First-principles data

Q: What does DFT (r2SCAN) give for Ga on Zr's site next to Ga on Zr's site in monoclinic ZrO2 (P21/c) (charge -2) (remark: such values missed their lab check)?
A: The O 1s initial-state CLS (binding-energy scale, perfect-crystal reference) of one atom at a distance of 4.4 Å from the defect centre is -0.79 eV.

Q: What does DFT (r2SCAN) give for the Ti–Si complex (Ti_{Hf}–Si_{Hf}) in zircon-type HfSiO4 (charge 0) (remark: such values missed their lab check)?
A: The O 1s initial-state CLS (binding-energy scale, perfect-crystal reference) of one atom at a distance of 1.1 Å from the defect centre is 0.28 eV, the O 1s initial-state CLS (binding-energy scale, perfect-crystal reference) of one atom at a distance of 1.6 Å from the defect centre is -0.23 eV, the O 1s initial-state CLS (binding-energy scale, perfect-crystal reference) of one atom at a distance of 2.4 Å from the defect centre is 0.74 eV, the O 1s initial-state CLS (binding-energy scale, perfect-crystal reference) of one atom at a distance of 2.6 Å from the defect centre is 0.06 eV, the O 1s initial-state CLS (binding-energy scale, perfect-crystal reference) of one atom at a distance of 2.7 Å from the defect centre is -0.71 eV and the initial-state contribution to the O 1s XPS binding-energy shift from the pristine crystal, averaged over 2 atoms 2.8 Å from the defect centre is 0.05 eV.

Q: What does DFT (r2SCAN) give for the Sc–S complex (Sc_{Hf}–S_{O}) in m-HfO2 (charge -1, on the O site with 3 Hf at 2.04 to 2.14 Å) (remark: such values missed their lab check)?
A: The average initial-state O 1s core-level shift (CLS, binding-energy scale) from pristine bulk for 2 atoms in the shell 2.3 Å from the defect center, lower in value of the shell's 2 environments is -0.54 eV, the initial-state ΔE_B(O 1s) w.r.t. perfect crystal (one atom at r = 2.3 Å from defect center, higher-valued of 2 site types at this r) is -0.34 eV, the O 1s initial-state CLS (binding-energy scale, perfect-crystal reference) of one atom at a distance of 2.4 Å from the defect centre is -0.56 eV, the O 1s initial-state CLS (binding-energy scale, perfect-crystal reference) of one atom at a distance of 2.9 Å from the defect centre is -0.31 eV, the O 1s initial-state CLS (binding-energy scale, perfect-crystal reference) of one atom at a distance of 3.2 Å from the defect centre is -0.16 eV and the initial-state ΔE_B(O 1s), defective minus perfect crystal, for a single atom 3.4 Å from the defect centre (lower signed value of 2 site types there) is -0.27 eV.